Computed values

Compound; Case; Theory; Remark; Result
amorphous In-Ga-Zn-O (In:Ga:Zn = 5:1:3); "Ga atom (bonded to 4 O; 3.53 Å from the defect) at an O vacancy (charge 0; the missing O was bonded to 2 In, 1 Ga and 1 Zn; nearest metals Ga at 1.7 Å, Zn at 1.7 Å, In at 2.5 Å, In at 3.0 Å and Ga at 3.5 Å)"; r2SCAN; "such values missed their lab check; a learned potential made the glass"; "C_Q(⁷¹Ga) -19.6 MHz; η (EFG) 0.60"
bare Cu2O(111) surface; ordered monolayer of the carboxylic acid C3H6O2 (R-COOH → RCOO* + H*, R = ethyl, H* on a surface anion), grafting density 3.23 molecules/nm², 1 per simulation cell; rev-vdW-DF2; "not checked against measurements; a non-stoichiometric surface may be more stable; protons moved, so the layer isn't quite the equation's product; includes a rearrangement of the surface"; "energy change per molecule on reaction of the gas with the uncoated surface (negative if energy is released) -1.68 eV; ΔE_rxn per unit area (vs uncoated surface + gas, negative if exothermic) -5.4 eV/nm²"
the reaction Pt(PF3)4(g) + SiH4(g) → PtSi(s) + 4 PF3(g) + 2 H2(g); -; CCSD(T) with measured sublimation enthalpies and rev-vdW-DF2's formation energy of the solid; -; heat of reaction at 298 K (ΔH) 0.10 eV
bare TiN(100) surface; "HfCl4 adsorbed on a full inhibitor layer of bis(dimethylamino)dimethylsilane (bound by SiMe2(NMe2)2 → SiC4H12N* + C2H6N*; 1.1 per nm²), 1.78 nm² supercell"; transition-state theory on rev-vdW-DF2//r2SCAN+rVV10; "not checked against measurements; its electronic state is in doubt; with estimated vibrations"; "Arrhenius Ea for molecular desorption at 250 °C 2.48 eV; 150 °C rate constant for desorption as the intact molecule, as log10(k/s⁻¹) -11.5; 250 °C rate constant for desorption as the intact molecule, as log10(k/s⁻¹) -5.9; 350 °C rate constant for desorption as the intact molecule, as log10(k/s⁻¹) -2.1"
gaseous TaF4(NHMe2); name: (dimethylamine)tetrafluorotantalum; ωB97M-V//ωB97X-D3(BJ); not checked against measurements; adiabatic EA with the anion optimized to a complex of weakly interacting fragments 1.03 eV
the aqueous equilibrium [TiOCl2(H2O)3] + Cl⁻ + H⁺ ⇌ [TiCl3(OH)(H2O)2] + H2O; -; ωB97M-V/SMD//B3LYP-D4 with 12 explicit outer waters plus a DLPNO-CCSD(T) correction found without them; not checked against measurements, and ωB97M-V/SMD's mean absolute error on binding constants is 1.8 log units; common logarithm of the reaction equilibrium constant at 25 °C -6.7
Si0.5Ge0.5(100)-(2×1), with one H on each dimer atom; "etch step (*Si)SiH3 + H(g) → *Si• + SiH4(g) (H• breaking the last Si-Si back bond; once the site has reacted with 2 H2), at a site with one Si that starts bonded to H at 1.48, H at 1.49, H at 1.49 and Si at 2.35 Å, whose 2.35 Å bond breaks, 1.22 nm² cell"; r2SCAN+rVV10; "may include the relief of strain in an etched pit; one random arrangement of the alloy"; change in outward dipole moment per cell after the reaction step and removal of any gaseous product, relative to the surface before the step 0.02 e Å
a free-standing (100) film of 6 cation layers cut from non-polar orthorhombic (Pbcn) ZrO2; indexed on a 5.0 × 5.6 × 5.2 Å cell, bare; one-shot HSE06 on r2SCAN+rVV10 orbitals and geometries; "this method missed its lab check; the Pbcn crystal isn't quite a minimum; it may have no barrier to the lower form; only metastable; the k-mesh can miss a band edge"; "bulk-referenced ionization potential on the side with the higher vacuum level 8.95 eV; ionization energy from the bulk VBM at the surface with the lower vacuum level 8.92 eV"
N vacancy with added 2 H near the interface of Si3N4 on Si(001); 0.1 Å from interface 1 on the Si side; TASK; "one site in one model; shallow levels aren't counted"; "stable charge state at the Si VBM 1 e; defect charge state with the Fermi level at the Si conduction band edge 0.00 e"
B in place of one Al atom 2.7 Å below the Al-terminated γ-TiAl(110) surface; indices of the four-atom cell; rev-vdW-DF2; -; "height h of B above the top atoms of the bare surface -2.72 angstrom; displacement Δr of B from its nominal lattice site 0.04 angstrom; minimum B–Al interatomic distance 2.58 angstrom; minimum B–Ti interatomic distance 2.67 angstrom; Bader charge of the boron atom -1.45 e; maximum displacement of the host atoms 0.16 angstrom"
tungsten-doped SnO2 (space group P42/mnm) with 6.25% of the tin substituted (1.7×10²¹ dopant atoms/cm³); periodic dopants in the neutral charge state, lattice vectors of the r2SCAN-relaxed undoped host, spin-orbit effects omitted; HSE06 on r2SCAN geometries; "this method missed its lab check; dopant states pin the Fermi level, so the carrier count is an estimate"; "Drude effective mass in the c direction of the dopant-free host with the same number of electrons in rigid bands 0.266 mₑ; conductivity effective mass perpendicular to c (pristine host, rigid-band model, same electron density) 0.327 mₑ"
HCO* on Rh(211); -; RPBE//rev-vdW-DF2; the same calculation in rev-vdW-DF2 missed its lab check; reaction energy to form it from the gases CH4, H2O and H2 1.90 eV